Computed values

monoclinic zirconium dioxide, C-on-O substitution adjacent to a C-on-O substitution (C_O–C_O), charge -1, spin 1/2, on the O site with 4 Zr at a mean 2.21 Å and the O site with 3 Zr at a mean 2.09 Å, about C1 symmetry, nucleus: Zr with 5 O at 2.04 to 2.51 Å and 2 C at 2.14 to 2.18 Å, 2.18 Å from the atom with the most spin | PBEsol on HSE06 geometries (remark: not checked against measurements; this charge is never the stable one) | e²qQ/h (⁹¹Zr) -58.7 MHz
α-quartz SiO2(0001) with 9.7 F per nm², etch step (*O)SiF3 + *Si-F → *O-*Si + SiF4(g) (SiF4 leaving, with a neighbour's F; once the site has reacted with 1 HF), 1.44 nm² cell | transition-state theory on r2SCAN+rVV10 (remark: this method missed its lab check on barriers) | decadic logarithm of the rate coefficient in s⁻¹ for passage over the barrier at 25 °C -38.8 | decadic logarithm of the rate coefficient in s⁻¹ for passage over the barrier at 250 °C -17.2 | decadic logarithm of the rate coefficient in s⁻¹ for passage over the barrier at 600 °C -5.7